DFT results

Ca8La8Mn7Fe8VO48 [P1]; r2SCAN+U; mass density 5.64 g/cc; ΔE vs. competing phases 8 meV per atom
Lu8Y7CrO24 [P-3m1]; r2SCAN0; mass density 7.20 g/cc; ΔE vs. competing phases 139 meV per atom
HfIr2Zn [Fm-3m]; DFT-r2SCAN; mass density 16.93 g/cc; cohesive energy per atom 6.32 eV atom⁻¹; electronic DOS g(E_F) 0.075 per eV per atom
alpha-magnesium sulfate; DFT-r2SCAN; mass density 3.04 g/cc; ΔE vs. competing phases -78 meV per atom; cohesive energy per atom 4.77 eV atom⁻¹ [measured: density = 2.96 g/cm³ (orthorhombic); MgSO4 (phase not stated): cohesive energy = 2708.1 kJ/mol (298 K)]
CsGeSe3 [P-1]; r2SCAN+rVV10; mass density 4.36 g/cc; ΔE vs. competing phases 77 meV per atom; cohesive energy per atom 3.28 eV atom⁻¹ [measured: CsGeSe3 (orthorhombic): density = 4.319 g/cm³ (single crystal, calculated from X-ray cell)]
ScNb2Al4 [I4/mmm]; DFT-PBEsol; mass density 4.58 g/cc; ΔE vs. competing phases 22 meV per atom; electronic DOS g(E_F) 0.44 per eV per atom
CeBi3S6 [P21/m]; r2SCAN+rVV10; mass density 6.19 g/cc; ΔE vs. competing phases 5 meV per atom; cohesive energy per atom 3.99 eV atom⁻¹
AuGe63 [P-43m]; DFT-r2SCAN; mass density 5.40 g/cc; ΔE vs. competing phases 19 meV per atom; cohesive energy per atom 3.85 eV atom⁻¹; electronic DOS g(E_F) 0.14 per eV per atom
Ca4Cu3Zn2P5 [P63/mmc]; r2SCAN+rVV10; mass density 4.12 g/cc; ΔE vs. competing phases 0 meV per atom; cohesive energy per atom 3.97 eV atom⁻¹
ScPtGe [Pnma]; DFT-r2SCAN; mass density 9.97 g/cc; ΔE vs. competing phases -90 meV per atom; cohesive energy per atom 5.68 eV atom⁻¹; electronic DOS g(E_F) 0.37 per eV per atom
KNd2NbO6 [C2/m]; r2SCAN+rVV10; mass density 5.73 g/cc; ΔE vs. competing phases -28 meV per atom
MgBe2Te3 [Cmc21]; r2SCAN+rVV10; mass density 4.57 g/cc; ΔE vs. competing phases 33 meV per atom; cohesive energy per atom 3.45 eV atom⁻¹
Sr3MgTiO6 [R-3c], no spin; DFT-r2SCAN; mass density 4.82 g/cc; cohesive energy per atom 5.78 eV atom⁻¹
Sc2GeSe [R-3m]; DFT-r2SCAN; mass density 4.80 g/cc; ΔE vs. competing phases 2 meV per atom; cohesive energy per atom 5.04 eV atom⁻¹; electronic DOS g(E_F) 0.15 per eV per atom
Cu2BeSiTe4 [I-42m], without spin polarization; DFT-r2SCAN; mass density 5.57 g/cc; cohesive energy per atom 3.35 eV atom⁻¹
Ti3SiC [Cmcm]; DFT-r2SCAN; mass density 4.51 g/cc; ΔE vs. competing phases 8 meV per atom; cohesive energy per atom 6.13 eV atom⁻¹; electronic DOS g(E_F) 0.61 per eV per atom
Ba2MgCu2 [R-3m]; DFT-r2SCAN; mass density 4.11 g/cc; cohesive energy per atom 2.73 eV atom⁻¹; electronic DOS g(E_F) 0.82 per eV per atom
TiV3O4 [Pm-3m], without spin polarization; DFT-r2SCAN; mass density 6.00 g/cc; cohesive energy per atom 5.63 eV atom⁻¹; electronic DOS g(E_F) 0.871 per eV per atom
DyNi2P2 [I4/mmm]; DFT-PBEsol; mass density 8.36 g/cc; electronic DOS g(E_F) 0.31 per eV per atom
silicon monoxide [P4/nmm]; r2SCAN+rVV10; mass density 3.43 g/cc; ΔE vs. competing phases 1015 meV per atom; cohesive energy per atom 5.11 eV atom⁻¹; electronic DOS g(E_F) 0.17 per eV per atom [measured: SiO (phase not stated): density = 2.1 g/cm³]
La3Pt2 [R-3]; r2SCAN+rVV10; mass density 9.74 g/cc; ΔE vs. competing phases 2 meV per atom; cohesive energy per atom 5.98 eV atom⁻¹; electronic DOS g(E_F) 0.89 per eV per atom
GdCuBr [P-3m1]; r2SCAN+rVV10; mass density 6.68 g/cc; ΔE vs. competing phases 27 meV per atom; cohesive energy per atom 4.36 eV atom⁻¹; electronic DOS g(E_F) 0.52 per eV per atom
LuAu2 [I4/mmm]; DFT-r2SCAN; mass density 15.86 g/cc; ΔE vs. competing phases -102 meV per atom; cohesive energy per atom 4.61 eV atom⁻¹; electronic DOS g(E_F) 0.31 per eV per atom
Ba2ZnTeO6 [Fm-3m]; DFT-r2SCAN; mass density 6.92 g/cc; ΔE vs. competing phases -42 meV per atom; cohesive energy per atom 4.69 eV atom⁻¹